Calculated properties

a-InGaO (In:Ga = 1:5), 11 non-hydroxyl O atoms (those within 4 Å of the defect) at interstitial H (charge +1; as a hydroxyl; nearest metals Ga at 2.3 Å, Ga at 2.5 Å, In at 2.8 Å, Ga at 2.8 Å and In at 3.3 Å) | r²SCAN (remark: not checked against measurements; a learned potential made the glass; includes a lasting rearrangement of the glass; without the cell's charged background, about 0.2 eV higher per unit of positive charge) | mean initial-state O 1s binding-energy shift (relative to the same atoms without the defect): 0.03 eV
a-InZnO (In:Zn = 2:1), 10 non-hydroxyl O atoms (those within 4 Å of the defect) at interstitial H (charge -1; as a hydroxyl; nearest metals In at 2.4 Å, In at 2.5 Å, In at 2.6 Å, Zn at 2.6 Å and In at 2.9 Å) | r²SCAN (remark: not checked against measurements; a learned potential made the glass; the structure isn't a minimum in HSE06; it may ionize in a larger cell; metals trap two of the electrons, and in HSE06 such forms are almost never as stable as charge +1; includes a lasting rearrangement of the glass; without the cell's charged background, about 0.2 eV higher per unit of positive charge) | mean initial-state O 1s binding-energy shift (relative to the same atoms without the defect): 0.13 eV
a-InGaO (In:Ga = 3:1), 13 non-hydroxyl O atoms (those within 4 Å of the defect) at interstitial H (charge +1; as a hydroxyl; nearest metals In at 2.7 Å, In at 2.7 Å, In at 2.8 Å, In at 2.9 Å and In at 3.0 Å) | r²SCAN (remark: not checked against measurements; a learned potential made the glass; includes a lasting rearrangement of the glass; without the cell's charged background, about 0.2 eV higher per unit of positive charge) | mean initial-state O 1s binding-energy shift (relative to the same atoms without the defect): -0.01 eV
non-crystalline HfO$_2$ layer over a non-crystalline InGaZnO$_4$ underlayer, model's 4 O atoms bonded to two Hf and one Ga in the amorphous HfO2 in a stack | PBEsol on HSE06 geometries (remark: atoms' shifts narrowly missed their lab check; one small model of the interface) | mean initial-state O 1s binding-energy shift (relative to the mean line inside the amorphous HfO2): 0.37 eV | lowest initial-state O 1s binding-energy shift (relative to the mean line inside the amorphous HfO2): 0.10 eV | highest initial-state O 1s binding-energy shift (relative to the mean line inside the amorphous HfO2): 0.80 eV
a-GaZnO (Ga:Zn = 5:1), 14 O atoms (those within 4 Å of the defect) at an O vacancy (charge +2; the missing O was bonded to 4 Ga; nearest metals Ga at 2.0 Å, Ga at 2.1 Å, Ga at 2.3 Å, Ga at 2.4 Å and Ga at 3.6 Å) | r²SCAN (remark: not checked against measurements; a learned potential made the glass; without the cell's charged background, about 0.2 eV higher per unit of positive charge) | mean initial-state O 1s binding-energy shift (relative to the same atoms without the defect): 0.19 eV
Ga$_2$O$_3$ (amorphous), 16 non-hydroxyl O atoms (those within 4 Å of the defect) at interstitial H (charge +1; as a hydroxyl; nearest metals Ga at 2.4 Å, Ga at 2.5 Å, Ga at 2.7 Å, Ga at 3.0 Å and Ga at 3.5 Å) | r²SCAN (remark: not checked against measurements; a learned potential made the glass; includes a lasting rearrangement of the glass; without the cell's charged background, about 0.2 eV higher per unit of positive charge) | mean initial-state O 1s binding-energy shift (relative to the same atoms without the defect): -0.01 eV
amorphous In-Ga-Zn oxide (In:Ga:Zn = 2:3:1), 11 non-hydroxyl O atoms (those within 4 Å of the defect) at interstitial H (charge -1; as a hydroxyl; nearest metals Ga at 2.3 Å, In at 2.7 Å, In at 2.8 Å, In at 3.1 Å and Ga at 3.2 Å) | r²SCAN (remark: not checked against measurements; a learned potential made the glass; it may ionize in a larger cell; metals trap two of the electrons, and in HSE06 such forms are almost never as stable as charge +1; without the cell's charged background, about 0.2 eV higher per unit of positive charge) | mean initial-state O 1s binding-energy shift (relative to the same atoms without the defect): 0.05 eV
amorphous In-Ga-Zn oxide (In:Ga:Zn = 3:1:1), 11 O atoms (those within 4 Å of the defect) at an O vacancy (charge 0; the missing O was bonded to 1 In and 2 Ga; nearest metals In at 1.5 Å, Ga at 1.6 Å, Ga at 2.4 Å, Zn at 2.7 Å and In at 3.4 Å) | r²SCAN (remark: not checked against measurements; a learned potential made the glass) | mean initial-state O 1s binding-energy shift (relative to the same atoms without the defect): 0.08 eV
amorphous indium gallium zinc oxide with an atomic ratio of In:Ga:Zn = 10:1:1, 15 O atoms (those within 4 Å of the defect) at an O vacancy holding one H (charge -1; as H on metal; the missing O was bonded to 3 In and 1 Ga; nearest metals In at 1.8 Å, Ga at 1.9 Å, In at 2.4 Å, In at 2.8 Å and In at 3.4 Å) | r²SCAN (remark: not checked against measurements; a learned potential made the glass; it may ionize in a larger cell; metals trap two of the electrons, and in HSE06 such forms are almost never as stable as charge +1; without the cell's charged background, about 0.2 eV higher per unit of positive charge) | mean initial-state O 1s binding-energy shift (relative to the same atoms without the defect): -0.12 eV
amorphous indium gallium zinc oxide with an atomic ratio of In:Ga:Zn = 4:1:1, 21 O atoms (those within 4 Å of the defect) at an O vacancy with one H 4.2 Å away (charge -1; as H on metal; the missing O was bonded to 1 In and 2 Ga; the metals nearest to the vacant site are Zn at 1.7 Å, In at 1.8 Å, In at 2.3 Å, In at 2.4 Å and Ga at 3.5 Å) | r²SCAN (remark: not checked against measurements; a learned potential made the glass; metals trap two of the electrons, and in HSE06 such forms are almost never as stable as charge +1; without the cell's charged background, about 0.2 eV higher per unit of positive charge) | mean initial-state O 1s binding-energy shift (relative to the same atoms without the defect): -0.05 eV
amorphous indium gallium zinc oxide with an atomic ratio of In:Ga:Zn = 2:1:1, 12 non-hydroxyl O atoms (those within 4 Å of the defect) at interstitial H (charge -1; as a hydroxyl; nearest metals In at 2.4 Å, Ga at 2.5 Å, In at 2.8 Å, In at 2.8 Å and In at 3.2 Å) | r²SCAN (remark: not checked against measurements; a learned potential made the glass; it may ionize in a larger cell; metals trap two of the electrons, and in HSE06 such forms are almost never as stable as charge +1; includes a lasting rearrangement of the glass; without the cell's charged background, about 0.2 eV higher per unit of positive charge) | mean initial-state O 1s binding-energy shift (relative to the same atoms without the defect): -0.04 eV
amorphous In2O3, 18 O atoms (those within 4 Å of the defect) at an O vacancy with one H 2.8 Å away (charge -1; as H on metal; the missing O was bonded to 4 In; the metals nearest to the vacant site are In at 1.8 Å, In at 2.1 Å, In at 2.1 Å, In at 2.6 Å and In at 3.7 Å) | r²SCAN (remark: not checked against measurements; a learned potential made the glass; it may ionize in a larger cell; metals trap two of the electrons, and in HSE06 such forms are almost never as stable as charge +1; without the cell's charged background, about 0.2 eV higher per unit of positive charge) | mean initial-state O 1s binding-energy shift (relative to the same atoms without the defect): 0.01 eV
a-InZnO (In:Zn = 1:2), 10 non-hydroxyl O atoms (those within 4 Å of the defect) at interstitial H (charge +1; as a hydroxyl; nearest metals Zn at 2.3 Å, In at 2.7 Å, Zn at 2.8 Å, In at 2.9 Å and Zn at 3.0 Å) | r²SCAN (remark: not checked against measurements; a learned potential made the glass; includes a lasting rearrangement of the glass; without the cell's charged background, about 0.2 eV higher per unit of positive charge) | mean initial-state O 1s binding-energy shift (relative to the same atoms without the defect): -0.20 eV